Within DFT-r2SCAN, the (001) surface of Sc2GeSe [I41/amd] is found to have a surface energy γ of 0.75 J/m².